Computed values

According to r²SCAN+rVV10, tetrakis(tert-butoxo)hafnium adsorbed on a full inhibitor layer of ethanol (bound by EtOH → C2H5O* + ½ H2; 4.7 per nm²), less one molecule per cell, on pristine Cu(111) (1.48 nm² cell) (remark: not checked against measurements) has a non-dissociative adsorption energy (negative if bound) of -0.97 eV.
According to r²SCAN+rVV10, bis(ethylcyclopentadienyl)ruthenium adsorbed on a full inhibitor layer of acetic acid (bound by AcOH + OH* → C2H3O2* + H2O; 5.4 per nm²) on a-Al2O3 slab with 7.2 surface OH per nm² (1.11 nm² cell) (remark: not checked against measurements; crowded by its periodic images; one patch of a glass that a learned potential made; the reference layer relaxed to a lower form; the slab has a lower form) has a non-dissociative adsorption energy (negative if bound) of -0.82 eV.
According to optB88-vdW//r²SCAN+rVV10, bis(diethylamino)silane adsorbed on a-SiO2 slab with 4.1 surface OH per nm² (1.45 nm² cell) (remark: not checked against measurements; one patch of a glass that a learned potential made; the reference surface relaxed to a lower form; the slab has a lower form) has a non-dissociative adsorption energy (negative if bound) of -1.46 eV.
At the optB88-vdW//r²SCAN+rVV10 level, MoO2Cl2 adsorbed on a full inhibitor layer of (diethylamino)trimethylsilane (bound by SiMe3(NEt2) → C4H10N* + SiC3H9*; 1.3 per nm²) on pristine Mo(110) (1.54 nm² cell) (remark: not checked against measurements) shows a non-dissociative adsorption energy (negative if bound) of -1.22 eV.